A neutral As vacancy (site 3 of 4) in In2PAs in P3m1 (48-atom cell) was studied in r2SCAN, where its maximum site-projected spin moment equals 0.091 μB.

The (110) facet of RhSn$_{2}$ in Fm$\bar{3}$m, No. 225 (11.2 Å thin film) was studied in r2SCAN+SOC, where its electron work function equals 4.55 eV.

Within mTASK, RbCrSe$_{2}$ in P$\bar{3}$m1, No. 164 is found to have a maximum site-projected spin moment of 3.623 μB.

Within HSE06, a Se-for-O substitution (2-fold site) in Ba$_{3}$CaGe$_{2}$O$_{8}$ in P$\bar{3}$m1, No. 164 (substituted fraction x = 1/16) is found to have a computed widest gap in the density of states around E$_{F}$ of 4.901 eV and a computed HOMO-LUMO gap of 4.901 eV.

Within r2SCAN, a Cr-for-Ru substitution in TaRuP in Pnma, No. 62 (substituted fraction x = 1/8) is found to have a cell length a of 6.276 Å, a unit-cell parameter b of 3.710 Å, a unit-cell edge length c of 7.151 Å, a mean dopant-site bond length (CN = 4) of 2.350 Å and a volume change per atom of -0.589 %.

Within HISS, the (100) facet of Ba$_{2}$HgSbBi in Cmc2$_{1}$, No. 36 (4.9 Å thin film) is found to have an ionisation energy of 3.01 eV.

A Cd-for-Sn substitution in kesterite copper zinc tin sulfide (substituted fraction x = 1/4) was studied in PBEsol, where its ΔE$_{sub}$ equals 0.45 eV.

VOF2 in P21/c was studied in PBEsol+U, where its maximum site-projected spin moment equals 1.050 μB.

A neutral H interstitial in FeSO4 in Pnma (48-atom cell, from the pure elements) was studied in r2SCAN, where its energy of formation equals 1.98 eV.

A (010) thin film of GaAl$_{2}$N$_{3}$ (~14 Å slab cut parallel to {110} of the cubic parent structure, with Sc occupying the outermost Al sites) was studied in r2SCAN, where its computed band gap E$_{g}$ equals 2.60 eV.

Within GAM, a neutral Ru vacancy in ScNbRuRh in F-43m (32-atom cell, from the pure elements) is found to have an energy of formation of 2.99 eV.

Within HSE06, CsTiTe2 in C2/c is found to have a cell length a of 8.423 Å, a unit-cell parameter b of 13.84 Å, a unit-cell edge length c of 6.425 Å, a density of 4.180 g cm⁻³, an average nearest-neighbor distance of 3.001 Å and a lattice angle β of the conventional cell of 112.3 degrees.

Within r2SCAN, a neutral Al vacancy defect (site 6 of 6) in Al$_{3}$NP$_{2}$ in P3m1, No. 156 (supercell of 48 atoms) (remark: doubtful: the moment doesn't fit the electron count, so bands are partly filled on this k-mesh) is found to have a cell spin magnetic moment of 1.991 μB and a maximum site-projected spin moment of 0.437 μB.

Within HSE06, a Pt-for-Te substitution (site 3 of 5) in Ga$_{7}$Te$_{10}$ in R32, No. 155 (substituted fraction x = 1/20) is found to have a computed widest gap in the density of states around E$_{F}$ of 1.412 eV and a computed HOMO-LUMO gap of 1.412 eV.

Within HSE06, the (100) facet of Nb$_{3}$Al$_{2}$ in P4/mbm, No. 127 (10.4 Å thin film) (remark: doubtful: it includes the strain energy of another functional's geometry) is found to have a γ$_{surf}$ of 2.76 J/m^2.

Within PET-OMAD-S (machine-learned potential), RhAg$_{2}$Zn$_{3}$ in P4/mmm, No. 123 is found to have an elastic stiffness c44 of 67.61 GPa, a ν (Hill average) of 0.346, a polycrystalline P-wave velocity of 4.240 km s⁻¹, a v$_{t}$ (polycrystal) of 2.058 km s⁻¹ and a Debye temperature (elastic) of 282.5 K.